Computed values

Within PBE+D3, Al2GaIn3N6 in Cm, no. 8 (+1% biaxial strain in the (100) plane) is found to have a hole mass (harmonic mean over directions) of 0.342 m_e. Within SCAN, GeSi2O6 in C222, no. 21 is found to have a mean electron mass of 0.54 m_e. Cr2OTeCl2 in Pmm2 was studied in rev-vdW-DF2, where its density of states within about 0.2 eV of the Fermi level equals 0.598 states/eV per atom, its spin polarisation near the Fermi level equals 90.87 % and its largest spin moment on one atom equals 3.557 μB. InGaN2 in Pmc21 was studied in DFT (PBE), where its lattice constant a equals 3.382 Å, its lattice constant b equals 5.914 Å, its lattice constant c equals 5.515 Å, its density equals 6.399 g/cm³ and its mean distance to the nearest neighbour equals 2.023 Å. Within rev-vdW-DF2, Nb4S3Se4Te in P3m1, no. 156 (on the lattice of Mo4S3Se4Te) is found to have a mean distance to the nearest neighbour of 2.534 Å and a mean distance from the Nb site to its 6 nearest neighbours of 2.564 Å. Ta4HfC5 in R-3m, no. 166 (-1% biaxial strain in the (0001) plane) was studied in DFT (PBE), where its density of states within about 0.2 eV of the Fermi level equals 0.275 states/eV per atom. A two-dimensional crystal of ZrSSe was studied in revPBE, where its theoretical band gap equals 0.7 eV. Within WC, cubic CoLaO3 in Pm-3m, no. 221 (at 10 GPa) is found to have a density of states within about 0.2 eV of the Fermi level of 0.794 states/eV per atom and a spin polarisation near the Fermi level of -77.52 %. Within DFT (PBEsol), hexagonal LaBr3 (+2.4% biaxial strain in the (0001) plane, other dimensions held) is found to have a lowest optical phonon at the zone centre (negative if imaginary) of 66.82 cm⁻¹, a mean electronic relative permittivity of 4.471, a long-wavelength refractive index (mean over directions) of 2.115 and a birefringence (extraordinary less ordinary index) of 0.115. In the lab, LaBr3 (P63/m) shows a refractive index of 2.05 (Ce-doped). Ti2CaO5 in Pmmn, no. 59 (at 5 GPa) was studied in DFT (PBE) (remark: doubtful), where its hole mass (harmonic mean over directions) equals 2.377 m_e. Within DFT-LDA, CuPt-ordered InAs0.5Sb0.5 in R3m, no. 160 (+1.6% biaxial strain in the (11-20) plane, other dimensions held) is found to have an energy relative to the unstrained cell of 5.868 meV/atom and a mean in-plane stress, positive in tension of 1.828 GPa. Within PW91, ZrNiF6 in Fm-3m, no. 225 is found to have a net moment of 0.2 μB/atom.